Calculated properties

According to a mean-field microkinetic model on RPBE//rev-vdW-DF2 (worse than guessing on published processes), thermal ALD of Ru on Ru(0001) from Ru(hfac)2(CO)2, then O2 (doses: 10 Pa for 2 s then 100 Pa for 10 s, with 5 s purges, hfac: hexafluoroacetylacetonate) (remark: this model missed its lab check; the model has no sink for the precursor's carbon, so any that stays limits growth; no growth of Ru, with solid RuO2 favoured; that may be false, as this functional puts deposition too far uphill) has a net Ru atom uptake per ALD cycle at 100 °C of 0.00 atoms/nm², a net Ru atom uptake per ALD cycle at 200 °C of 0.00 atoms/nm² and a net Ru atom uptake per ALD cycle at 300 °C of 0.00 atoms/nm².